* wurtz-stannite Cu2MgSiS4(010) on a cubic SrTiO3(100) substrate: r2SCAN+rVV10 work of separation (WoS) 0.558 J/m², shortest nearest-neighbor distance across the interface 1.97 Å, interface dipole potential 0.146 eV
* orthorhombic InGaN2(100) [wurtzite (11-20)] on a rhombohedral NaHoS2(10-14) substrate: r2SCAN+rVV10 work of separation (WoS) 1.95 J/m², shortest nearest-neighbor distance across the interface 2.25 Å, interface dipole potential 0.382 eV
* cubic ZnSe(100) on a tetragonal BaCu2O2(001) substrate: r2SCAN+rVV10 work of separation (WoS) 1.26 J/m², shortest nearest-neighbor distance across the interface 1.90 Å, interface dipole potential 1.74 eV
* orthorhombic W2C(101) on a monoclinic Y2SiO5(10-1) substrate: r2SCAN+rVV10 (remark: this method failed a lab check: work of separation) work of separation (WoS) 2.17 J/m²
* cubic LuPd(100) on a bcc Ra(100) substrate, fit 3: r2SCAN+rVV10 work of separation (WoS) 1.53 J/m², shortest nearest-neighbor distance across the interface 2.98 Å, contact potential difference V_CPD 2.20 eV
* P-3m1 Ge2Sb2Te5(0001) on P42/nmc HfO2(001), fit 2: r2SCAN+rVV10 work of separation (WoS) 0.325 J/m², shortest nearest-neighbor distance across the interface 3.25 Å, interface dipole potential -0.422 eV
* bcc Ta(110) on an ilmenite-type CaSnO3(10-14) substrate: r2SCAN+rVV10 (remark: this method failed a lab check: work of separation) work of separation (WoS) 3.15 J/m²
* trirutile ZnSb2O6(101) on a TiO2(101) (P42/mnm) substrate, fit 2: r2SCAN+rVV10 work of separation (WoS) 1.76 J/m², shortest nearest-neighbor distance across the interface 1.81 Å, interface dipole potential 1.20 eV
* delafossite CuCrO2(1-102) on a cubic LaP(100) substrate: r2SCAN+rVV10 work of separation (WoS) 1.03 J/m², shortest nearest-neighbor distance across the interface 2.23 Å, interface dipole potential 0.385 eV
* R-3m Ba3Nb2O8(01-12) on Pnnm Bi2O2S(110): r2SCAN+rVV10 work of separation (WoS) 0.730 J/m², shortest nearest-neighbor distance across the interface 2.34 Å, interface dipole potential -0.579 eV
* I41/a CaZnF4(001) on Pnma GeSe(001): r2SCAN+rVV10 work of separation (WoS) 0.275 J/m², shortest nearest-neighbor distance across the interface 2.76 Å, interface dipole potential 0.117 eV
* C15 PrMg2(100) on a cubic HoTe(100) substrate: r2SCAN+rVV10 work of separation (WoS) 1.09 J/m², shortest nearest-neighbor distance across the interface 3.10 Å, contact potential difference V_CPD -0.308 eV
* tetragonal CuAl2(211) on a tetragonal SrCu2O2(100) substrate: r2SCAN+rVV10 (remark: this method failed a lab check: work of separation) work of separation (WoS) 2.18 J/m²
* wurtz-stannite Cu2CdSiS4(010) on a hexagonal ZnS(10-10) substrate: r2SCAN+rVV10 work of separation (WoS) 0.551 J/m², shortest nearest-neighbor distance across the interface 2.29 Å, interface dipole potential -0.314 eV
* Rh(001)/anatase-structured TiO2(101) interface: r2SCAN+rVV10 (remark: this method failed a lab check: a work of adhesion's change between two substrates) interfacial cleavage energy 1.44 J/m², work of adhesion (capped at twice the metal surface energy) 1.44 J/m², wetting angle θ 122 degrees
* monoclinic ZnV2O6(201) on a cubic HfO2(111) substrate: r2SCAN+rVV10 work of separation (WoS) 1.02 J/m², shortest nearest-neighbor distance across the interface 1.92 Å, interface dipole potential 0.874 eV
* P6422 TaSi2(10-10) on I4/mmm WSi2(001): r2SCAN+rVV10 work of separation (WoS) 3.39 J/m², shortest nearest-neighbor distance across the interface 2.32 Å, contact potential difference V_CPD -0.786 eV
* rock-salt NdSb(100) on a TiO2(100) (P42/mnm) substrate: r2SCAN+rVV10 (remark: this method failed a lab check: work of separation) work of separation (WoS) 1.08 J/m²
* bcc Ta(110) on an orthorhombic BaMgF4(010) substrate: r2SCAN+rVV10 (remark: this method failed a lab check: work of separation) work of separation (WoS) 0.627 J/m²
* monoclinic ZnWO4(110) on a rhombohedral B(11-20) substrate: r2SCAN+rVV10 work of separation (WoS) 2.57 J/m², shortest nearest-neighbor distance across the interface 1.43 Å, interface dipole potential 0.356 eV
* cubic TaIr3(110) on an orthorhombic HfGeTe4(010) substrate: r2SCAN+rVV10 (remark: this method failed a lab check: work of separation) work of separation (WoS) 2.18 J/m²
* fluorite-type NiSi2(110) on an orthorhombic Ag2O3(010) substrate: r2SCAN+rVV10 (remark: this method failed a lab check: work of separation) work of separation (WoS) 6.78 J/m²
* cubic ZrRh3(110) on a cubic Rb2O(110) substrate, fit 2: r2SCAN+rVV10 (remark: this method failed a lab check: work of separation) work of separation (WoS) 1.64 J/m²
* WC-type ZrTe(11-20) on a rhombohedral AgInO2(11-20) substrate: r2SCAN+rVV10 (remark: this method failed a lab check: work of separation) work of separation (WoS) 2.36 J/m²
* cubic ZnSe(110) on an orthorhombic Sr2Ta2O7(010) substrate: r2SCAN+rVV10 work of separation (WoS) 0.766 J/m², shortest nearest-neighbor distance across the interface 2.09 Å, interface dipole potential 1.28 eV
* Fm-3m Rh(100) on Pm-3m ZrRh3(100), fit 2: r2SCAN+rVV10 work of separation (WoS) 6.02 J/m², shortest nearest-neighbor distance across the interface 2.77 Å, contact potential difference V_CPD 0.653 eV
* V2NiSe4 in bilayer form: r2SCAN+rVV10 (remark: this method failed a lab check: work of separation) reversible work of separation per unit interface area 0.371 J/m²
* cubic CuI(110) on a hexagonal MoSe2(0001) substrate: r2SCAN+rVV10 work of separation (WoS) 0.209 J/m², shortest nearest-neighbor distance across the interface 3.73 Å, interface dipole potential -0.154 eV
* rhombohedral RbYS2(0001) on a vacancy-ordered double perovskite Cs2ZrCl6(111) substrate: r2SCAN+rVV10 work of separation (WoS) 0.387 J/m², shortest nearest-neighbor distance across the interface 3.27 Å, interface dipole potential -1.66 eV
* Fm-3m Ag(100) on Pm-3m ScPd3(100), fit 2: r2SCAN+rVV10 work of separation (WoS) 3.17 J/m², shortest nearest-neighbor distance across the interface 2.81 Å, contact potential difference V_CPD -0.449 eV
* W(110)/Ti-ended Ti3SiC2(0001) interface: r2SCAN+rVV10 interfacial cleavage energy 5.16 J/m², work of adhesion (capped at twice the metal surface energy) 5.16 J/m², wetting angle θ 71.5 degrees, interfacial separation 2.45 Å
* Cu(111)/Sr-ended SrHfO3(101) interface: r2SCAN+rVV10 (remark: this method failed a lab check: a work of adhesion's change between two substrates) interfacial cleavage energy 1.02 J/m², work of adhesion (capped at twice the metal surface energy) 1.02 J/m², wetting angle θ 117 degrees